Relaxed structures from a DFT study of these cases:
- C on O's site with added H near the interface of amorphous Al2O3 on amorphous InGaZn4O7
- C on O's site near the interface of amorphous Al2O3 on amorphous InGaZn4O7

They can include metastable forms and reference structures, such as a clean host or a free molecule. Learned potentials proposed many of the starting structures, and made any amorphous part.

A periodic cell (Al52CGa11In11O154Zn44), relaxed in HSE06:
273
Lattice="11 0 0 0 11 0 0 0 25.5228" pbc="T T T"
Al 3.624 1.347 0.029
Zn 3.56 4.41 0.05
O 8.556 7.758 0.133
Zn 0.562 1.344 0.153
O 5.52 3.902 0.15
Al 10.686 4.59 0.33
Zn 5.073 8.63 0.338
Zn 2.182 6.998 0.397
Ga 6.646 0.492 0.481
Zn 10.497 7.937 0.475
O 6.99 9.725 0.53
In 7.563 5.83 0.655
O 3.193 8.853 0.753
Zn 8.65 2.271 1.39
O 2.966 5.623 1.421
O 5.973 7.214 1.384
O 3.991 1.83 1.691
O 10.466 1.551 1.794
O 7.813 3.94 2.045
O 6.881 1.36 2.078
O 10.881 4.455 2.113
O 0.868 7.606 2.101
In 7.734 8.457 2.075
In 5.761 3.192 2.222
Zn 4.435 6.535 2.354
O 8.532 6.564 2.501
Zn 1.343 5.71 2.626
Zn 2.37 8.894 2.6
O 9.561 9.403 2.75
Zn 10.806 10.876 2.733
O 1.736 10.679 2.994
Ga 3.091 0.943 3.058
Zn 0.367 2.75 3.144
O 4.869 4.845 3.233
In 9.018 4.819 3.576
Zn 10.473 7.777 3.592
O 3.8 7.939 3.605
O 6.962 9.675 3.552
Zn 6.347 0.692 3.848
O 2.221 2.43 3.803
O 4.448 0.038 3.896
O 5.607 2.576 4.381
O 2.104 5.414 4.437
Zn 5.287 9.026 4.381
Ga 8.67 10.058 4.445
In 3.536 3.806 4.628
O 10.316 0.121 4.716
O 10.234 3.263 4.705
Zn 5.769 5.685 4.702
O 10.246 6.115 4.732
O 0.941 8.346 4.907
Zn 2.609 7.292 5.049
O 7.595 5.054 5.183
O 7.759 0.471 5.331
O 9.006 8.46 5.258
Zn 0.976 10.263 5.314
O 6.213 7.385 5.386
In 0.484 4.761 5.674
Zn 4.343 0.48 5.783
Zn 9.481 1.606 5.821
Ga 7.985 6.938 5.803
O 4.74 4.622 6.107
O 2.48 0.2 6.2
In 6.551 3.318 6.188
O 5.259 9.775 6.231
O 1.86 3.507 6.65
In 10.712 7.825 6.604
O 3.267 7.771 6.816
Zn 6.733 10.901 6.914
Zn 1.551 1.614 7.008
O 5.433 1.559 7.075
Zn 5.24 8.034 7.058
O 8.262 2.523 7.203
O 0.834 6.031 7.417
O 0.763 9.454 7.404
O 10.732 1.362 7.531
C 8.876 6.985 7.53
Zn 2.771 9.603 7.456
Zn 4.705 5.071 7.997
O 8.925 5.722 8.194
O 6.342 4.103 8.345
Zn 2.471 6.814 8.264
Zn 9.791 2.742 8.496
Ga 1.921 3.849 8.48
O 5.509 6.82 8.529
Zn 4.21 1.2 8.573
Zn 0.065 10.747 8.623
O 7.008 10.178 8.653
Zn 6.925 2.298 8.763
O 2.532 2.151 8.924
In 8.291 8.592 8.892
O 3.857 10.315 8.916
Zn 7.184 5.697 9.04
Zn 10.643 5.807 8.99
O 3.112 5.067 9.147
O 0.257 3.917 9.353
O 9.562 10.087 9.742
O 2.446 7.72 9.927
O 5.616 1.458 9.97
O 8.574 2.175 10.042
Zn 5.751 10.361 10.181
O 1.214 10.953 10.226
O 7.506 7.179 10.383
Zn 5.481 7.378 10.387
O 10.586 6.935 10.513
Ga 8.605 0.377 10.718
In 2.886 9.652 10.685
In 2.117 1.697 10.982
Zn 3.497 5.088 11.25
Ga 1.225 7.268 11.198
O 4.808 8.935 11.286
Ga 8.307 3.389 11.446
O 6.557 3.85 11.434
Zn 0.348 4.409 11.383
Zn 10.813 9.983 11.393
Ga 5.325 2.44 11.464
O 7.173 10.65 11.504
O 3.659 3.181 11.574
O 9.462 4.761 11.688
Zn 8.944 7.091 11.682
O 3.46 0.347 11.865
O 4.955 6.183 11.928
O 9.888 0.555 12.018
O 1.737 5.704 12.096
O 1.247 8.863 12.085
O 0.749 2.696 12.184
O 9.411 8.752 12.655
Zn 6.442 5.323 12.808
Zn 4.749 7.884 13.001
Zn 7.758 9.692 13.049
O 8.416 2.475 13.06
O 5.561 1.635 13.217
Ga 10.228 1.96 13.158
Al 4.063 0.516 13.482
O 8.03 6.275 13.541
Zn 9.678 5.293 13.689
Zn 0.022 8.61 13.701
O 3.009 7.518 13.881
Al 2.004 6.049 14.044
Zn 4.294 3.226 14.14
O 6.382 8.368 14.099
Ga 7.024 2.359 14.247
Zn 1.583 2.689 14.165
O 0.197 6.672 14.17
O 2.737 4.413 14.257
O 0.213 1.224 14.442
O 3.159 1.624 14.393
O 10.497 3.736 14.361
O 6.193 4.075 14.363
O 4.223 9.958 14.37
O 7.204 10.7 14.652
Al 7.598 7.325 14.947
O 1.242 9.615 14.883
Al 2.853 8.886 14.973
Al 5.801 9.778 15.278
Al 0.371 10.992 15.6
O 9.094 7.813 15.811
O 7.771 1.888 15.862
O 1.754 5.995 15.943
O 4.318 5.697 16.014
Al 0.125 6.732 16.01
O 9.705 10.419 15.979
Al 8.12 0.183 16.05
Al 10.738 3.789 16.092
Al 5.88 4.795 16.074
O 4.608 3.249 16.188
Al 2.925 4.46 16.156
O 6.799 6.397 16.184
O 1.466 3.264 16.256
O 5.325 0.163 16.581
O 10.076 5.424 16.557
O 3.176 8.373 16.613
O 6.397 8.912 16.706
O 7.373 4.184 17.003
Al 9.731 8.956 16.981
O 0.878 0.557 17.098
Al 4.84 1.785 17.147
O 0.326 8.176 17.073
O 9.834 2.909 17.248
Al 3.526 6.498 17.432
Al 1.612 2.014 17.538
Al 7.95 2.572 17.573
Al 8.561 5.358 17.553
Al 6.422 7.458 17.784
O 7.729 10.991 17.774
O 3.275 1.535 17.949
O 3.038 4.741 17.928
Al 1.908 8.628 17.858
Al 6.074 10.246 18.005
O 6.167 2.348 18.236
O 5.044 6.527 18.425
O 7.792 6.609 18.542
O 2.428 7.183 18.645
O 9.484 9.427 18.67
O 2.217 10.03 18.835
O 1.091 2.956 18.925
O 8.799 1.902 19.093
Al 10.205 3.08 19.108
O 9.163 4.577 19.103
O 5.94 8.806 19.066
O 5.084 0.142 19.334
Al 8.942 0.139 19.255
Al 3.323 0.337 19.256
Al 2.501 4.196 19.492
Al 5.731 3.111 19.743
O 3.935 3.121 20.099
O 6.455 4.702 20.06
O 1.131 5.294 20.081
Al 5.189 5.935 20.085
O 0.731 8.411 20.13
Al 10.004 8.504 20.063
Al 8.177 5.631 20.156
O 10.668 0.254 20.257
Al 2.028 6.954 20.349
Al 1.173 10.146 20.424
O 9.323 7.001 20.456
O 3.567 5.582 20.633
Al 5.026 8.646 20.574
O 7.746 10.806 20.555
O 2.434 0.421 20.786
Al 6.103 0.358 20.888
O 10.537 3.027 20.94
O 3.303 8.331 20.98
O 5.886 2.081 21.159
O 5.85 7.164 21.181
Al 0.571 4.358 21.433
O 9.519 9.191 21.631
Al 10.744 1.426 21.668
O 5.28 9.992 21.651
Al 4.226 2.643 21.849
O 2.197 3.753 22.039
O 8.373 5.553 22.018
O 1.833 6.635 22.141
Al 9.025 7.3 22.183
Al 8.406 10.485 22.218
O 0.935 10.082 22.352
O 9.228 1.13 22.508
Al 3.28 5.337 22.513
Al 2.339 0.321 22.583
O 3.942 1.153 22.764
O 4.708 4.088 22.811
Al 2.976 8.062 22.752
O 1.062 1.623 22.929
O 6.829 0.328 22.961
O 10.78 4.819 22.956
O 7.626 7.947 22.981
Al 5.973 7.221 23.074
O 4.212 6.822 23.152
O 10.438 7.496 23.249
Al 8.95 4.593 23.342
O 7.552 3.385 23.384
Al 10.614 9.306 23.371
Al 5.056 10.559 23.376
Al 7.891 1.664 23.527
O 3.249 9.841 23.466
Al 0.814 6.362 23.659
Al 1.652 3.275 23.775
O 8.962 9.95 23.877
Al 6.041 4.224 23.989
O 2.268 5.09 24.079
O 5.742 8.867 24.058
O 6.544 5.882 24.19
O 1.934 7.865 24.214
Al 7.698 8.888 24.532
O 3.019 2.748 24.773
Al 2.114 9.572 24.988
O 5.049 0.416 25.056
O 0.389 3.175 25.079
O 9.072 4.741 25.117
O 0.296 9.539 25.072
O 8.013 1.466 25.245
O 2.178 0.328 25.448
O 0.322 6.167 25.419

A periodic cell (Al52CGa11In11O154Zn44), relaxed in HSE06:
273
Lattice="11 0 0 0 11 0 0 0 25.5228" pbc="T T T"
Al 3.59 1.332 0.022
Zn 3.54 4.388 0.053
Zn 0.532 1.331 0.182
O 5.499 3.915 0.165
O 8.539 7.737 0.164
Al 10.643 4.579 0.318
Zn 5.036 8.615 0.334
Zn 2.195 6.975 0.39
Ga 6.609 0.452 0.469
Zn 10.479 7.903 0.454
In 7.456 5.764 0.639
O 6.972 9.691 0.562
O 3.155 8.841 0.76
Zn 8.612 2.198 1.39
O 2.936 5.591 1.436
O 5.892 7.192 1.362
O 3.94 1.834 1.68
O 10.429 1.502 1.823
O 7.729 3.828 2.001
O 6.83 1.301 2.077
O 10.817 4.444 2.103
O 0.849 7.599 2.124
In 7.701 8.381 2.101
In 5.679 3.124 2.286
Zn 4.423 6.471 2.389
O 8.325 6.433 2.481
Zn 1.304 5.685 2.593
Zn 2.385 8.887 2.61
Zn 10.735 10.847 2.808
O 9.528 9.306 2.919
Ga 3.067 0.929 3.061
O 1.69 10.657 3.052
Zn 0.341 2.747 3.159
O 4.817 4.793 3.312
In 8.939 4.703 3.495
O 3.76 7.868 3.636
O 6.959 9.527 3.642
Zn 10.593 7.79 3.671
O 4.435 10.908 3.742
Zn 6.364 0.518 3.777
O 2.186 2.43 3.786
O 5.402 2.389 4.442
Zn 5.197 8.997 4.39
O 1.913 5.458 4.46
Ga 8.662 9.968 4.579
O 10.219 3.303 4.685
In 3.378 3.873 4.695
O 9.932 6.21 4.712
O 10.31 0.104 4.788
Zn 5.775 5.655 4.784
O 0.911 8.401 5.013
O 7.509 4.755 5.071
Zn 2.554 7.292 5.12
O 7.71 0.423 5.312
Zn 1.107 10.368 5.265
O 6.441 7.286 5.48
Zn 4.471 0.725 5.58
Ga 8.249 6.766 5.686
O 8.98 8.54 5.697
Zn 9.472 1.598 5.842
In 0.272 4.901 5.757
O 2.616 0.413 6.053
O 4.685 4.585 6.125
In 6.502 3.214 6.174
O 5.116 9.812 6.187
O 1.789 3.678 6.665
O 3.406 7.783 6.783
Zn 1.583 1.736 6.867
In 10.773 8.217 6.873
Zn 6.7 10.824 6.914
O 5.499 1.508 7.114
Zn 5.444 8.081 7.081
O 8.233 2.406 7.205
Zn 3.117 9.737 7.255
O 9.601 4.902 7.381
C 8.672 5.797 7.402
O 0.816 6.375 7.35
O 1.046 9.743 7.401
O 10.81 1.524 7.515
Zn 4.736 5.085 8.005
Zn 2.565 6.927 8.246
O 6.371 4.111 8.314
Zn 9.795 2.889 8.428
Ga 1.966 3.881 8.511
O 5.544 6.814 8.535
O 6.948 9.702 8.451
Zn 4.249 1.253 8.586
Zn 0.221 10.958 8.641
Zn 6.984 2.347 8.784
Zn 7.276 5.821 8.814
O 2.586 2.204 8.938
Zn 10.718 5.936 8.913
In 8.657 8.587 8.868
O 3.982 10.36 8.912
O 3.127 5.145 9.136
O 0.325 4.076 9.381
O 9.651 10.302 9.701
O 2.465 7.786 9.922
O 5.708 1.453 9.957
Zn 5.869 10.29 10.048
O 8.665 2.281 10.059
O 1.297 0.031 10.277
O 7.648 7.227 10.271
Zn 5.633 7.41 10.378
O 10.616 6.967 10.481
In 2.968 9.699 10.643
Ga 8.694 0.5 10.765
In 2.193 1.764 11.024
Zn 3.549 5.14 11.218
Ga 1.259 7.314 11.191
O 4.879 8.949 11.26
O 6.584 3.868 11.448
Zn 0.39 4.466 11.382
Zn 10.882 10.068 11.39
O 7.25 10.657 11.404
Ga 5.388 2.428 11.453
Ga 8.345 3.481 11.454
O 3.736 3.226 11.582
O 9.503 4.845 11.713
Zn 8.969 7.091 11.682
O 3.541 0.384 11.848
O 5.013 6.221 11.903
O 9.924 0.58 12.111
O 1.782 5.755 12.096
O 1.267 8.902 12.083
O 0.782 2.748 12.198
O 9.427 8.763 12.632
Zn 6.454 5.338 12.816
Zn 4.763 7.912 12.969
Zn 7.776 9.722 13.002
O 8.444 2.527 13.053
O 5.617 1.638 13.212
Ga 10.261 2.032 13.197
Al 4.117 0.535 13.472
O 8.036 6.294 13.548
Zn 9.701 5.343 13.712
Zn 0.035 8.636 13.682
O 3.038 7.543 13.881
Al 2.034 6.076 14.044
Zn 4.315 3.261 14.102
O 6.391 8.384 14.086
Ga 7.053 2.39 14.239
Zn 1.619 2.707 14.179
O 0.224 6.698 14.183
O 2.749 4.434 14.261
O 3.201 1.651 14.363
O 10.499 3.767 14.371
O 6.2 4.092 14.365
O 4.24 9.978 14.362
O 0.241 1.275 14.481
O 7.226 10.7 14.634
Al 7.597 7.347 14.946
O 1.254 9.639 14.877
Al 2.868 8.913 14.967
Al 5.817 9.783 15.26
Al 0.382 0.01 15.605
O 9.084 7.833 15.816
O 7.782 1.897 15.856
Al 8.127 0.191 16.039
O 4.329 5.709 16.019
O 1.786 6.018 15.957
Al 0.155 6.744 16.019
O 9.716 10.437 15.979
Al 10.749 3.803 16.099
Al 5.887 4.807 16.073
O 4.604 3.261 16.181
Al 2.951 4.458 16.159
O 6.807 6.408 16.185
O 1.478 3.277 16.261
O 5.334 0.176 16.568
O 10.092 5.442 16.565
O 3.18 8.396 16.61
O 6.385 8.916 16.699
O 7.38 4.192 16.995
Al 9.733 8.97 16.977
O 0.885 0.56 17.111
Al 4.84 1.794 17.134
O 0.33 8.196 17.069
O 9.84 2.92 17.248
Al 3.511 6.507 17.423
Al 1.612 2.023 17.541
Al 8.561 5.374 17.546
Al 7.951 2.581 17.568
Al 6.413 7.464 17.781
Al 1.912 8.643 17.848
O 7.728 10.989 17.764
O 3.277 1.54 17.943
O 3.043 4.745 17.933
Al 6.068 10.252 17.994
O 6.165 2.355 18.23
O 5.029 6.543 18.427
O 7.779 6.61 18.545
O 2.413 7.192 18.639
O 9.478 9.426 18.671
O 2.212 10.032 18.842
O 1.087 2.96 18.929
O 8.795 1.901 19.084
Al 10.199 3.083 19.104
O 9.154 4.579 19.098
O 5.937 8.814 19.064
O 5.076 0.145 19.328
Al 8.931 0.138 19.25
Al 3.314 0.345 19.255
Al 2.494 4.202 19.494
Al 5.717 3.106 19.739
O 3.92 3.113 20.099
O 6.437 4.7 20.056
O 1.114 5.296 20.078
Al 8.161 5.628 20.149
Al 5.173 5.934 20.079
O 0.715 8.41 20.14
Al 9.988 8.502 20.068
O 10.653 0.249 20.261
Al 2.007 6.957 20.343
Al 1.161 10.145 20.422
O 9.307 6.999 20.461
O 3.551 5.575 20.631
Al 5.01 8.642 20.563
O 7.736 10.805 20.554
O 2.42 0.422 20.787
Al 6.09 0.35 20.883
O 10.519 3.025 20.939
O 3.287 8.324 20.978
O 5.872 2.074 21.156
O 5.833 7.163 21.179
Al 0.552 4.358 21.43
O 9.5 9.183 21.642
O 5.261 9.986 21.644
Al 10.723 1.424 21.668
Al 4.21 2.629 21.844
O 2.172 3.752 22.038
O 8.357 5.539 22.011
O 1.814 6.628 22.14
Al 9.007 7.287 22.188
Al 8.385 10.476 22.223
O 0.917 10.075 22.357
O 9.21 1.122 22.514
Al 3.259 5.328 22.51
Al 2.317 0.316 22.582
Al 2.955 8.055 22.749
O 3.925 1.143 22.765
O 4.681 4.073 22.809
O 1.042 1.618 22.927
O 6.806 0.319 22.956
O 10.761 4.806 22.962
O 7.612 7.924 23.001
Al 5.951 7.215 23.07
O 4.191 6.815 23.15
Al 8.922 4.581 23.338
O 10.419 7.484 23.258
O 7.524 3.37 23.389
Al 10.589 9.297 23.369
Al 5.033 10.547 23.369
Al 7.866 1.651 23.526
O 3.225 9.833 23.47
Al 0.798 6.351 23.66
Al 1.622 3.265 23.774
O 8.935 9.936 23.884
Al 6.007 4.205 23.987
O 2.249 5.081 24.083
O 5.724 8.863 24.06
O 6.512 5.863 24.172
O 1.916 7.852 24.217
Al 7.686 8.864 24.555
O 2.994 2.734 24.763
Al 2.083 9.56 24.989
O 5.014 0.394 25.055
O 0.363 3.158 25.09
O 9.035 4.74 25.108
O 0.268 9.52 25.075
O 7.978 1.426 25.24
O 0.313 6.149 25.427
O 2.144 0.313 25.464

A periodic cell (Al52CGa11In11O154Zn44, charge -1, net moment 1 μB), relaxed in HSE06:
273
Lattice="11 0 0 0 11 0 0 0 25.5228" pbc="T T T"
Zn 0.542 1.377 0.102
O 5.512 3.94 0.149
Zn 3.541 4.417 0.051
O 8.532 7.727 0.125
Zn 5.072 8.609 0.337
Al 10.659 4.597 0.35
Ga 6.614 0.454 0.461
Zn 2.165 7.019 0.458
Zn 10.461 7.906 0.478
O 6.978 9.691 0.535
In 7.49 5.75 0.642
O 3.199 8.88 0.755
Zn 8.572 2.255 1.389
O 2.961 5.609 1.44
O 5.936 7.171 1.363
O 3.914 1.843 1.635
O 10.418 1.555 1.719
O 6.784 1.343 2.04
O 7.721 3.882 2.066
O 10.848 4.455 2.126
O 0.943 7.598 2.139
In 7.71 8.352 2.087
In 5.645 3.163 2.259
O 8.508 6.444 2.41
Zn 4.455 6.481 2.423
Zn 10.752 10.834 2.537
Zn 2.52 8.929 2.637
Zn 1.353 5.657 2.652
O 9.584 9.299 2.764
O 1.689 10.681 2.937
Ga 3.061 0.995 3.046
Zn 0.314 2.736 3.15
O 4.827 4.815 3.317
O 6.998 9.659 3.497
In 8.922 4.769 3.598
Zn 10.635 7.811 3.616
Zn 6.192 0.563 3.741
O 3.832 7.881 3.67
O 2.156 2.445 3.79
O 4.316 10.896 3.781
O 5.29 2.437 4.316
Ga 8.671 10.196 4.347
O 10.325 0.267 4.508
O 1.894 5.453 4.527
Zn 5.451 8.779 4.479
O 10.209 3.337 4.689
In 3.383 3.864 4.76
Zn 5.909 5.527 4.792
O 9.899 6.319 4.808
O 6.679 7.228 4.846
O 0.936 8.448 4.994
Zn 1.029 10.416 4.959
O 7.726 0.661 5.062
Zn 2.596 7.294 5.134
O 7.589 4.552 5.303
Ga 8.319 7.239 5.591
O 9.06 8.926 5.593
Zn 4.284 0.285 5.696
Zn 9.45 1.651 5.694
In 0.271 4.803 5.907
O 2.381 0.18 6.134
In 6.348 2.993 6.093
O 4.743 4.64 6.134
O 5.518 9.808 6.107
O 1.918 3.57 6.659
O 3.353 7.92 6.796
In 10.781 7.995 6.765
Zn 6.904 0.091 6.905
O 5.231 1.448 6.985
Zn 1.581 1.671 7.005
O 7.974 1.931 7.269
Zn 8.069 5.224 7.31
O 10.73 1.374 7.417
O 0.952 6.256 7.356
Zn 2.561 9.615 7.401
C 8.88 7.122 7.545
O 9.839 4.439 7.555
Zn 5.165 8.764 7.683
O 0.73 9.407 7.805
Zn 5.112 5.365 7.961
O 6.644 4.173 8.058
Zn 2.686 6.833 8.229
Zn 9.629 2.677 8.286
Ga 2.221 3.878 8.499
Zn 4.237 1.07 8.579
O 5.557 7.12 8.552
O 6.786 9.966 8.569
Zn 10.985 10.894 8.673
Zn 10.691 5.692 8.844
O 3.869 10.168 8.78
O 2.613 2.098 8.882
Zn 6.919 2.454 8.877
In 8.209 8.521 9.026
O 3.451 5.104 9.061
O 0.748 4.12 9.562
O 9.461 10.189 9.729
O 5.639 1.483 9.948
O 2.543 7.662 9.936
O 8.654 2.281 10.054
O 1.23 10.999 10.233
O 10.586 6.916 10.343
Zn 5.88 10.336 10.308
Zn 5.652 7.323 10.431
In 2.903 9.641 10.634
Ga 8.66 0.503 10.788
O 7.528 7.714 10.78
In 2.116 1.757 10.957
Zn 3.548 5.163 11.149
Ga 1.215 7.246 11.086
O 4.82 8.972 11.278
Ga 8.362 3.505 11.443
O 6.585 3.857 11.426
Zn 0.46 4.45 11.443
Zn 10.805 9.977 11.357
Ga 5.332 2.462 11.455
O 3.678 3.236 11.549
O 7.213 10.833 11.599
O 9.537 4.852 11.724
Zn 9.064 7.075 11.672
O 3.497 0.386 11.803
O 9.974 0.588 12.042
O 4.998 6.199 11.952
O 1.253 8.839 12.002
O 1.798 5.784 12.129
O 0.791 2.714 12.248
O 9.512 8.763 12.672
Zn 6.477 5.343 12.816
O 8.454 2.529 13.038
Zn 4.766 7.918 12.963
Zn 7.786 9.611 12.976
O 5.571 1.665 13.208
Ga 10.258 2.001 13.182
Al 4.078 0.535 13.434
O 8.05 6.267 13.597
Zn 9.718 5.349 13.733
Zn 0.13 8.625 13.679
O 3.057 7.562 13.909
Al 2.065 6.088 14.034
Zn 4.305 3.247 14.107
O 6.404 8.376 14.09
Ga 7.055 2.37 14.215
Zn 1.605 2.708 14.173
O 0.26 6.696 14.227
O 2.753 4.436 14.28
O 4.258 9.996 14.35
O 3.173 1.634 14.36
O 10.513 3.778 14.382
O 6.209 4.077 14.363
O 0.191 1.288 14.521
O 7.252 10.688 14.629
O 1.296 9.67 14.868
Al 7.6 7.337 14.963
Al 2.902 8.936 14.981
Al 5.837 9.795 15.246
Al 0.393 0.01 15.614
O 7.788 1.894 15.844
O 9.06 7.829 15.86
Al 8.147 0.189 16.027
O 4.35 5.697 16.028
O 1.844 6.038 16.001
O 9.735 10.43 15.993
Al 10.755 3.795 16.103
Al 5.903 4.798 16.064
Al 0.207 6.731 16.052
O 4.604 3.25 16.177
Al 2.969 4.448 16.168
O 6.809 6.402 16.204
O 1.485 3.279 16.275
O 5.341 0.182 16.567
O 10.122 5.442 16.591
O 3.201 8.424 16.625
O 6.369 8.918 16.695
O 7.397 4.19 16.992
Al 9.742 8.966 16.984
O 0.906 0.554 17.121
Al 4.844 1.791 17.135
O 0.349 8.209 17.068
O 9.847 2.911 17.253
Al 3.498 6.503 17.41
Al 8.567 5.386 17.544
Al 1.62 2.025 17.551
Al 7.96 2.576 17.557
Al 6.411 7.467 17.779
O 7.739 10.991 17.756
O 3.062 4.734 17.947
Al 1.929 8.661 17.854
O 3.286 1.545 17.955
Al 6.076 10.254 17.984
O 6.172 2.358 18.225
O 5.018 6.563 18.428
O 7.776 6.612 18.555
O 2.41 7.197 18.635
O 9.494 9.433 18.677
O 1.091 2.96 18.941
O 2.228 10.041 18.861
O 8.796 1.905 19.087
Al 10.199 3.089 19.106
O 9.159 4.587 19.098
O 5.957 8.823 19.064
Al 8.94 0.141 19.245
O 5.089 0.151 19.329
Al 3.327 0.355 19.272
Al 2.502 4.205 19.508
Al 5.727 3.106 19.736
O 3.932 3.106 20.108
O 6.44 4.7 20.052
O 1.117 5.311 20.073
Al 8.168 5.638 20.148
Al 5.176 5.936 20.068
Al 10.005 8.51 20.071
O 0.73 8.424 20.151
O 10.668 0.263 20.265
Al 2.018 6.968 20.342
Al 1.172 10.158 20.437
O 9.326 7.004 20.457
O 3.556 5.575 20.625
Al 5.024 8.641 20.556
O 7.753 10.804 20.552
O 2.431 0.43 20.805
Al 6.108 0.347 20.881
O 10.515 3.041 20.941
O 3.304 8.322 20.975
O 5.892 2.073 21.154
O 5.846 7.16 21.167
Al 0.547 4.38 21.424
O 9.521 9.191 21.641
O 5.274 9.985 21.637
Al 10.73 1.44 21.668
Al 4.237 2.625 21.846
O 2.169 3.775 22.022
O 8.369 5.55 22.009
O 1.825 6.645 22.139
Al 9.027 7.295 22.184
Al 8.402 10.478 22.221
O 0.922 10.093 22.378
O 9.218 1.129 22.512
Al 3.268 5.335 22.5
Al 2.322 0.328 22.607
O 3.937 1.147 22.77
O 4.693 4.079 22.796
Al 2.975 8.053 22.752
O 6.82 0.316 22.947
O 1.044 1.642 22.928
O 10.766 4.83 22.956
O 7.623 7.949 22.969
O 4.211 6.81 23.138
Al 5.971 7.216 23.055
Al 8.934 4.59 23.342
O 10.436 7.494 23.258
O 7.533 3.378 23.376
Al 10.602 9.302 23.386
Al 5.044 10.535 23.364
Al 7.87 1.658 23.52
O 3.245 9.823 23.454
Al 0.818 6.364 23.674
Al 1.639 3.302 23.76
O 8.952 9.944 23.886
Al 6.019 4.22 23.974
O 5.732 8.852 24.046
O 2.259 5.099 24.071
O 6.546 5.871 24.152
O 1.945 7.849 24.233
Al 7.691 8.87 24.538
O 3.02 2.763 24.732
O 5.022 0.393 25.036
Al 2.104 9.559 24.983
O 0.395 3.211 25.075
O 9.052 4.714 25.117
O 0.283 9.509 25.097
O 7.979 1.442 25.232
O 2.142 0.336 25.357
O 0.31 6.169 25.434
Al 3.597 1.343 25.499
